Calculated properties

methylated amorphous SiO2 with 2.8 Si-CH3/nm² and 1.4 OH/nm² (model of SiOCH), p-toluidine adsorbed, 10 Pa gas pressure, 1.45 nm² cell | transition-state theory on HSE06-D3(BJ)//r²SCAN+rVV10 (remark: not checked against measurements; one patch of a glass that a learned potential made; the slab may have a lower form) | log10 θ_mol,eq (fractional, non-reactive) at 250 °C: -3.9
amorphous InGaZnO4, O atom (bonded to 1 In, 1 Ga and 1 Zn; to 1 In, 1 Ga and 2 Zn without the defect; 2.51 Å from the defect) at interstitial H (charge -1; as a hydroxyl; nearest metals Zn at 2.5 Å, Zn at 2.6 Å, In at 2.6 Å, In at 2.8 Å and Ga at 2.9 Å) | LAK on r²SCAN geometries (remark: such values missed their lab check; a learned potential made the glass; metals trap two of the electrons, and in HSE06 such forms are almost never as stable as charge +1; includes a lasting rearrangement of the glass; the sign means little, as η is near 1) | C_Q(¹⁷O): -2.12 MHz